Computed values

Crystal & System & Method & Remark & Result \\
\hline
clean (100) facet of Cu & reaction RuO4 → RuO3* + O*, 1.01 nm² cell, gas at 10 Pa & transition-state theory on optB88-vdW//r²SCAN+rVV10 & r2SCAN+rVV10 missed its lab check on sticking probabilities; a higher saddle may lie on the way; the path was followed in a higher electronic state & lg(r$_{net}$ / s⁻¹) per site, competing pathways excluded, T = 150 °C 4.3; lg(r$_{net}$ / s⁻¹) per site, competing pathways excluded, T = 250 °C 4.1; lg(r$_{net}$ / s⁻¹) per site, competing pathways excluded, T = 350 °C 3.7; lg(r$_{net}$ / s⁻¹) per site, competing pathways excluded, T = 450 °C 3.2 \\
amorphous Si3N4 with 4.3 NH2 and 4.3 NH per nm² & reaction [C6H5O]* + MoCl5 → Cl* + [C6H5O]MoCl4 at a full inhibitor layer of phenol (bound by phenol → C6H5O* + H*; 1.7 per nm²), less one molecule per cell,, 1.16 nm² cell, gas at 10 Pa & transition-state theory on optB88-vdW//r²SCAN+rVV10 & not checked against measurements; from a constrained structure, not a true saddle; its edge-sharing tetrahedra may be unusually reactive; its electronic state is in doubt; one patch of a glass that a learned potential made; the slab has a lower form; with estimated vibrations & decadic logarithm of the rate coefficient in s⁻¹ for reaction out of the adsorbed state at 400 °C -4.3 \\
clean (0001) facet of Ru & reaction Al(iBu)3 → Al(iBu)2* + iBu* (Al(iBu)3 = triisobutylaluminium) at a full inhibitor layer of (dimethylamino)trimethylsilane (bound by SiMe3(NMe2) → SiC5H14N* + ½ H2; 1.9 per nm²), less one molecule per cell,, 1.57 nm² cell, gas at 10 Pa & transition-state theory on optB88-vdW//r²SCAN+rVV10 & not checked against measurements; from a constrained structure, not a true saddle; with estimated vibrations & log10 of the backward rate constant (s⁻¹) at 250 °C 10.9; log10 of the reaction probability per impingement at T = 250 °C 0.0 \\
Si(100)-(2×1):NH$_2$,H (one pair per dimer, NH$_2$ confined to one side of the dimer row) & reaction Ru(tmm)(CO)3 → Ru(tmm)(CO)2* + CO (Ru(tmm)(CO)3 = tricarbonyl(trimethylenemethane)ruthenium) at a full inhibitor layer of butanethiol (bound by BuSH + NH2* → C4H9S* + NH3; 3.4 per nm²), 1.18 nm² cell & optB88-vdW//r²SCAN+rVV10 & not checked against measurements & E(adsorbed products) − E(separated reactants) 1.41 eV; ΔE$_r$ for non-interacting reactants going to non-interacting products 0.92 eV \\